DFT results

formula, system, method, remark, segregation energy from the film's middle (negative if favorable) [eV per Sc]
unsupported (0001) slab of corundum-type α-Al₂O₃ (space group R3̄c) containing 7 cation layers, "1 scandium in place of aluminum per 78 Å² cell, outermost cation layer, clean surfaces, 2×2, Miller indices from a 4.8×4.8×13.0 Å cell", PBEsol on r2SCAN+rVV10 geometries, the same calculation in r2SCAN+rVV10 missed its lab check, -0.690